DFT results

Formula, Symmetry, Case, Functional, Result
tetragonal BaMg2AuZn, "I4mm, #107", "neutral Mg vacancy, 25-atom supercell, elemental reference states", r2SCAN meta-GGA, formation energy E_f 1.05 eV
monoclinic Sn5Ge7, "Cm, #8", -, HSE06 hybrid DFT, formation energy per atom 0.06 eV atom⁻¹
tetragonal ordered Cd0.2Zn0.8S0.8Se0.2, "I-4m2, #119", -, DFT (PBEsol), lowest zone-centre optic mode frequency (negative when imaginary) 51.00 cm^-1
LaYCu2O4, P-3m1, "(11-20) surface, 5.5 Å film", HSE06 hybrid DFT, surface energy σ 0.89 J/m2